crystal & space group & system & method & remark & result \\
\hline
Fe5CoPd2Ni2 & P4/mmm & +1% biaxial strain in the (001) plane & DFT (r2SCAN) & - & total magnetic moment per atom 1.95 μB/atom \\
ordered MgSnTe0.75S0.25Se & P1 & - & DFT (PBEsol) & doubtful: the gap is so narrow that the bands may be inverted & CBM effective mass 0.23 mₑ \\
ordered Hf0.25Ti0.75O2 & Immm & - & hybrid DFT (HSE06) & - & maximum distance from O to its first-shell neighbors 2.063 angstrom \\
PbGe2Se3 & P21/m & - & PET-OMat-S (machine-learned potential) & - & V/N 27.5 Å³/atom \\
ZrCo2Ga Heusler alloy & - & - & DFT (LDA) & - & total magnetic moment per atom 0.19 μB/atom \\
CaBi2SiO6 & R3 & - & DFT (PBEsol) & - & ΔHf -2.09 eV/atom \\
HfPdNiGa & F-43m & on the lattice of TiPdNiGa & DFT (LDA) & - & density of states within about 0.2 eV of the Fermi energy 0.596 states/eV per atom; average Fermi velocity 3.906 10⁵ m/s; largest single-site spin moment (m_max) 0.000 μ_B \\
Hf5C4N & Immm & - & r2SCAN+D3(BJ)-ATM & - & ΔHf -1.37 eV/atom \\
KRbMnF5 & Pmmm & - & CAM-B3LYP & - & largest single-site spin moment (m_max) 3.734 μ_B \\
SrAgSn & P-6m2 & - & r2SCAN+D3(BJ)-ATM & - & V/N 27.2 Å³/atom \\
Au4NiCd & P4/mmm & - & DFT (LDA) & - & ΔHf -0.04 eV/atom \\
SO2 & P1 & - & HSE06+BSE & - & Eb^exc of the direct-exciton ground state 3.101 eV; lowest bright exciton energy 3.356 eV \\
Ca4ZnO5 & I4 & +1% biaxial strain in the (001) plane & rigid-ion Morse (force field) & - & V/N 13.0 Å³/atom \\
PtZrVTe6 & Cm & - & hybrid DFT (HSE06) & - & calculated Eg 0.00 eV \\
ordered MgTe0.25Se0.25S2.5 & P-1 & at 2 GPa & M11-L & - & density of states within about 0.4 eV of the Fermi energy 0.243 states/eV per atom \\
Co2TiSi2 & I4/mmm & on the lattice of Co2HfSi2 & MVS & - & density of states within about 0.2 eV of the Fermi energy 0.645 states/eV per atom \\
TiTaCo4Ir2 & Pmm2 & - & PET-OMat-S (machine-learned potential) & - & bulk modulus K 226 GPa \\
LuSbO4 & I41/a & - & r2SCAN+D3(BJ) & - & V/N 12.0 Å³/atom \\
LaAg2AlPb & I41/amd & - & PET-MAD-S 1.6 (machine-learned potential) & - & V/N 23.3 Å³/atom \\
ZrMn2Cd3 & P4/mmm & - & r2SCAN-L & - & total magnetic moment per atom 0.00 μB/atom \\
Cs2Se5 & C2/m & - & PET-OMAD-S (machine-learned potential) & - & frequency of the lowest Γ-point optical mode (negative values denote imaginary frequencies) 20.08 1/cm \\
YNiGe2 & Cmcm & - & DFT (r2SCAN) & - & unit cell dimension a 4.102 angstrom; unit-cell parameter b 16.69 angstrom; lattice constant c 4.106 angstrom; ρ 6.919 g cm⁻³; mean nearest-neighbor separation 2.508 angstrom \\
CoPd2PtTe6 & R-3 & - & HSE12s & - & calculated Eg 0.00 eV \\
CsRbVF2Br4 & I-4m2 & - & DD-r2SCANH & - & calculated Eg 4.26 eV \\